With PBE+U, we obtain for Mn3Ni4O12Zn (#204) an energy of formation of -1.28 eV per atom.